DFT results

Q: What does r2SCAN+rVV10 shifted to the HSE06 gap give for ScPS$_{4}$ (scandium thiophosphate) (space group No. 2)?
A: The refractive index in the long-wavelength limit is 2.40, the high-frequency relative permittivity is 5.76, the n(589 nm) is 2.53, the optical anisotropy Δn in the long-wavelength limit is 0.226, the birefringence Δn at 589 nm is 0.272 and the ν$_{d}$ is 13.

Q: What does r2SCAN give for the Sr-Cu-Sn compound Sr$_{3}$Cu$_{2}$Sn$_{7}$ (space group No. 65)?
A: The maximum ρλ over the transport axes is 44.2 ×10⁻¹⁶ Ω m².

Task: estimate the r2SCAN result for La3Pd6Sn5 (space group Pmmn).
Answer: mean Bader effective charge Q$_{B}$ of La 1.55 e, mean Bader effective charge Q$_{B}$ of Pd -0.77 e and mean Bader effective charge Q$_{B}$ of Sn -0.01 e

Q: What does r2SCAN give for the Rh-Pt-Au compound RhPtAu$_{2}$ (space group No. 99)?
A: The average atomic basin volume of rhodium from Bader analysis is 14.1 Å^3, the average atomic basin volume of platinum from Bader analysis is 16.2 Å^3 and the average atomic basin volume of gold from Bader analysis is 17.0 Å^3.